DFT results

wurtzite zinc oxide, (10$\bar{1}$0) surface plane, t$_{film}$ = 11.4 Å by PBE0@PBE → CBM depth below vacuum 4.54 eV [experimental value: electron affinity = 4.6 eV (single crystal, (10-10) face, sputtered and annealed, extrapolated to time zero after annealing, ARUPS)]
Al2PSb (R3m), (11-20) surface, 4.1 Å film by DFT-HSE06 → CBM depth below vacuum 3.46 eV
tantalum iridium telluride, Nb incorporated on the Ta sublattice in a sheet, 16.7% Nb-doped by DFT-PBEsol (remark: doubtful: the k-points may have missed a band edge, or a crossing of bands) → CBM depth below vacuum 4.33 eV
In$_4$Te$_2$SeS (Cm, no. 8), sheet, 1 ML by DFT (LDA) (remark: doubtful) → CBM depth below vacuum 4.52 eV
Mo3S5Se (Cm), sheet, 2 layers by PBE+D3(BJ) (remark: doubtful) → CBM depth below vacuum 4.35 eV
AlGaP$_2$ (P3m1, no. 156), (11$\bar{2}$0) surface plane, t$_{film}$ = 9.7 Å by DFT-PBE → CBM depth below vacuum 3.93 eV
zirconium silicate (I$\bar{4}$m2, no. 119), (100) surface plane, t$_{film}$ = 9.3 Å by RPBE → CBM depth below vacuum 2.50 eV
GeSiO4 (Cmmm), (100) surface, 12.3 Å film by rSCAN → CBM depth below vacuum 5.34 eV